| Formula | Symmetry | Case | Method | Remark | Result |
|---|---|---|---|---|---|
| Cd2OSe | #122 | Ce_Cd defect | r2SCAN with HSE06 band edges | further charges may be stable | number of unpaired electrons in the +2 charge state 0.00; number of unpaired electrons in the +1 charge state 1 |
| Bi3Al5O12 | Ia-3d | N on O's site | r2SCAN with HSE06 band edges | further charges may be stable | number of unpaired electrons in the 0 charge state 1; number of unpaired electrons in the -1 charge state 0.00 |
| M-type lutetium orthotantalate | #15 | substitutional vanadium impurity at the Ta site | r2SCAN with HSE06 band edges | further charges may be stable | number of unpaired electrons in the 0 charge state 0.00; number of unpaired electrons in the -1 charge state 1; number of unpaired electrons in the -2 charge state 2 |
| Sr3SbBO3 | #194 | F_O defect | r2SCAN with HSE06 band edges | - | number of unpaired electrons in the +1 charge state 0.00; number of unpaired electrons in the 0 charge state 1; number of unpaired electrons in the -1 charge state 0.00 |
| Hf2RhIrAs2 | Pm | As vacancy, site 1b at 0.62 0.5 0.38 | r2SCAN with HSE06 band edges | - | number of unpaired electrons in the +1 charge state 0.00; number of unpaired electrons in the 0 charge state 1 |
| 1T-zirconium disulphide | - | Zr_i defect | r2SCAN+rVV10 with HSE06 band edges | further charges may be stable | number of unpaired electrons in the +4 charge state 0.00; number of unpaired electrons in the +3 charge state 1; number of unpaired electrons in the +2 charge state 0.00 |
| monoclinic lanthanum dititanate | - | Ti_i defect | r2SCAN with HSE06 band edges | further charges may be stable | number of unpaired electrons in the +4 charge state 0.00; number of unpaired electrons in the +3 charge state 1; number of unpaired electrons in the +2 charge state 0.00 |
| LiGeBO4 | #82 | V_Li defect | r2SCAN with HSE06 band edges | further charges may be stable | number of unpaired electrons in the 0 charge state 1; number of unpaired electrons in the -1 charge state 0.00 |
| ordered In0.5Al0.5As | #160 | V_In defect | r2SCAN+rVV10 with HSE06 band edges | further charges may be stable | number of unpaired electrons in the +3 charge state 0.00; number of unpaired electrons in the +1 charge state 0.00; number of unpaired electrons in the -2 charge state 1; number of unpaired electrons in the -3 charge state 0.00 |
| chalcopyrite magnesium germanium diphosphide | - | Li_Mg defect | r2SCAN with HSE06 band edges | further charges may be stable | number of unpaired electrons in the 0 charge state 1; number of unpaired electrons in the -1 charge state 0.00 |
| Zn2Sn2As3P | C2 | Sb on Sn's site | r2SCAN+rVV10 with HSE06 band edges | - | number of unpaired electrons in the +1 charge state 0.00; number of unpaired electrons in the 0 charge state 1 |
| Ruddlesden-Popper dibarium stannate | #139 | Cl_O defect, at (0, 0, 0.16) on a 4e lattice site | r2SCAN with HSE06 band edges | further charges may be stable | number of unpaired electrons in the +1 charge state 0.00; number of unpaired electrons in the 0 charge state 1 |
| ordered Mg0.5Zn0.5O | #26 | V_Zn defect | r2SCAN with HSE06 band edges | further charges may be stable | number of unpaired electrons in the -1 charge state 1; number of unpaired electrons in the -2 charge state 0.00 |
| Cu2InBSe4 | #82 | V_B defect | r2SCAN with HSE06 band edges | further charges may be stable | number of unpaired electrons in the -1 charge state 2; number of unpaired electrons in the -2 charge state 1; number of unpaired electrons in the -3 charge state 0.00 |
| SrCuTeF | #129 | Te_F defect | r2SCAN with HSE06 band edges | - | number of unpaired electrons in the 0 charge state 1; number of unpaired electrons in the -1 charge state 0.00 |
| MgZnS2 | P-4m2 | F on S's site | r2SCAN with HSE06 band edges | - | number of unpaired electrons in the +1 charge state 0.00; number of unpaired electrons in the 0 charge state 1; number of unpaired electrons in the -1 charge state 0.00 |
| PdB2O4 | #122 | Ge_B defect, 8d site (1.0, 0.25, 0.12) | r2SCAN with HSE06 band edges | further charges may be stable | number of unpaired electrons in the +1 charge state 0.00; number of unpaired electrons in the 0 charge state 1 |
| HP2-silicon(IV) sulfide | - | V_S defect, at (0.41, 0.14, 0.58) on a 4e lattice site | r2SCAN with HSE06 band edges | - | number of unpaired electrons in the +2 charge state 0.00; number of unpaired electrons in the 0 charge state 0.00; number of unpaired electrons in the -1 charge state 1; number of unpaired electrons in the -2 charge state 0.00 |
| SrZr6O2F22 | #186 | V_F defect, position 2a, x/a = 0, y/b = 0, z/c = 0.31 | r2SCAN with HSE06 band edges | The perfect crystal gains by a distortion that a defect or a carrier set off in another calculation, so it is probably unstable at 0 K, and these numbers are for the undistorted form; Its formation energy is below zero at every Fermi level, so either the crystal takes up this defect in bulk, or a competing phase that would limit it isn't listed | number of unpaired electrons in the +1 charge state 0.00; number of unpaired electrons in the 0 charge state 1; number of unpaired electrons in the -1 charge state 0.00 |
| RbNbO3 (rubidium niobate) | #99 | Ti_Nb defect | r2SCAN with HSE06 band edges | further charges may be stable | number of unpaired electrons in the 0 charge state 1; number of unpaired electrons in the -1 charge state 0.00 |
| MgAl2O4 spinel | Fd-3m | interstitial Al | r2SCAN with HSE06 band edges | further charges may be stable | number of unpaired electrons in the +3 charge state 0.00; number of unpaired electrons in the +2 charge state 1; number of unpaired electrons in the +1 charge state 0.00 |
| Ag2SiO3 (silver metasilicate) | #19 | V_Ag defect, position 4a, x/a = 0.02, y/b = 0.09, z/c = 0.28 | r2SCAN with HSE06 band edges | further charges may be stable | number of unpaired electrons in the 0 charge state 1; number of unpaired electrons in the -1 charge state 0.00 |
| ordered AgGaSe1.5S0.5 | #5 | V_Ga defect | r2SCAN with HSE06 band edges | - | number of unpaired electrons in the +2 charge state 1; number of unpaired electrons in the +1 charge state 0.00; number of unpaired electrons in the 0 charge state 1; number of unpaired electrons in the -1 charge state 0.00; number of unpaired electrons in the -3 charge state 0.00 |
| In6MoO12 | #148 | In_i defect | r2SCAN with HSE06 band edges | further charges may be stable | number of unpaired electrons in the +3 charge state 0.00; number of unpaired electrons in the +2 charge state 1 |